Calculated properties

Crystal, Symmetry, Case, Method, Remark, Mean density of states in a window of roughly ±0.4 eV centred on EF [states/eV per atom]
MgTi2O4, Fd-3m, "+3% biaxial strain in the (110) plane, other dimensions held", LDA+U, -, 0.599
Ti4NiZn, P4/mmm, -, BEEF-vdW, -, 0.898
LaCeIr2Ga6, "Amm2, No. 38", -, HSE06, -, 0.565
Co2CdGe2, "C2/m, No. 12", -, HSE06, -, 0.497
Cu3NiAl8, "Pm-3m, No. 221", same cell size and shape as NiPt3Al8, r2SCAN+rVV10, doubtful, 0.286
Sr2Au2InAg, "P1, No. 1", -, mBEEF, -, 0.511
PNbO4, "I4_1/a, No. 88", -, GGA-PBEsol, -, 0.464
MoTi5N6, P4/mmm, on the lattice of ZrTi5N6, r²SCAN, -, 0.503